compound & space group & system & method & result \\
\hline
Zn5Pb2S7 & No. 160 & - & r2SCAN+rVV10 & volume 22.6 Å³ per atom \\
InHf3P & No. 63 & +0.8% uniaxial strain parallel to [010] & HISS & theoretical band gap 0.00 eV \\
N2S3O & No. 9 & - & HSEsol & theoretical band gap 3.06 eV \\
Sr3Sb2O8 & R-3m & +1% biaxial strain in the (0001) plane & r2SCAN meta-GGA & strain normal to the (0001) plane -0.599 % \\